Within PBEsol+SOC, NaSnH (space group P2₁/m, #11) is found to have a heat of formation of -0.13 eV/atom. Within rev-vdW-DF2, ScClI₂ (space group C2/m, #12) is found to have a heat of formation of -1.87 eV/atom. Pb₃ZnSe₂Te₂ (space group Amm2, #38) was studied in PBEsol, where its GH equals 18.03 GPa, its VRH Young's modulus equals 46.99 GPa, its ν (Hill average) equals 0.303, its longitudinal wave speed cL in a polycrystal equals 2.897 km/s and its shear sound speed (polycrystalline) equals 1.539 km/s. BaSr2Tl3Sn3H3 (space group R3) was studied in PBEsol, where its incompressibility equals 36 GPa.